Calculated properties

Within r2SCAN, Mn$_{3}$AlC in Cmcm is found to have a theoretical band-gap energy of 0.00 eV. YNi$_{4}$Zn$_{2}$ in I4/mmm was studied in r2SCAN, where its theoretical band-gap energy equals 0.00 eV. Ti2Mn2Pd3Bi in P4/nmm was studied in r2SCAN, where its theoretical band-gap energy equals 0.00 eV. Within G0W0 with spin-orbit coupling, CdBeTe$_{2}$ in Pna2$_{1}$ is found to have a theoretical band-gap energy of 2.83 eV. Within DD-r2SCANH with spin-orbit coupling, MnHfO$_{4}$(AsO$_{4}$) in P2$_{1}$/m is found to have a theoretical band-gap energy of 4.30 eV. LiSn$_{2}$O$_{3}$(OH)$_{3}$ in Pmn2$_{1}$ was studied in HSE06, where its theoretical band-gap energy equals 4.52 eV. Within HSE06, In$_{2}$SbSe$_{2}$ in P-3m1 is found to have a theoretical band-gap energy of 0.72 eV. Within r2SCAN+rVV10, LiGe$_{10}$MoTe$_{8}$Se$_{4}$ in P3m1 is found to have a theoretical band-gap energy of 0.36 eV. Within HSE06, Nb$_{6}$I$_{13}$F in C222$_{1}$ is found to have a theoretical band-gap energy of 0.95 eV. BaC2O2N2 in R-3c was studied in GW (G0W0 from r2SCAN), where its theoretical band-gap energy equals 7.21 eV. MgIn$_{9}$ in P2/m was studied in r2SCAN+rVV10, where its theoretical band-gap energy equals 0.00 eV. Within HSE06, Ga23Ge2As12P11 in P3m1 is found to have a theoretical band-gap energy of 0.45 eV. CsBiO$_{3}$ in R-3 was studied in r2SCAN, where its theoretical band-gap energy equals 1.56 eV. Within HSE06, KCr3Ir2S8 in C2/m is found to have a theoretical band-gap energy of 1.62 eV. Within r2SCAN+rVV10, Bi$_{2}$Se$_{3}$ in Pmmn is found to have a theoretical band-gap energy of 0.00 eV. Experimentally, Bi2Se3 (phase not stated) has a band gap of 0.3 eV (direct). NdPaO$_{4}$ in R-3m was studied in HSE06 (remark: 4f levels left out), where its theoretical band-gap energy equals 5.00 eV. Within r2SCAN, La$_{6}$ReO$_{12}$ in R-3 is found to have a theoretical band-gap energy of 0.41 eV. Li$_{2}$BaGeS$_{4}$ in I-42m was studied in G0W0 with spin-orbit coupling, where its theoretical band-gap energy equals 4.07 eV. In experiments on Li2BaGeS4 (I-42m), the band gap is 3.66 eV (tetragonal). monoclinic LaTaO$_{4}$ was studied in HSE06, where its theoretical band-gap energy equals 5.07 eV. Within DD-RSH-CAM with spin-orbit coupling, CdSiSb$_{2}$ in I-42d is found to have a theoretical band-gap energy of 0.73 eV. Within HSE06, Mg$_{7}$Sc$_{14}$Zr$_{2}$Te$_{28}$Se$_{4}$ in Cmm2 is found to have a theoretical band-gap energy of 0.77 eV. K$_{3}$Sc$_{3}$Po$_{2}$Se$_{4}$ in C2/m was studied in r2SCAN, where its theoretical band-gap energy equals 1.33 eV. KAlP$_{2}$ in P2$_{1}$2$_{1}$2$_{1}$ was studied in HSE06, where its theoretical band-gap energy equals 2.31 eV. Within HSE06, ZnHfTa2O8 in C2/c is found to have a theoretical band-gap energy of 5.69 eV.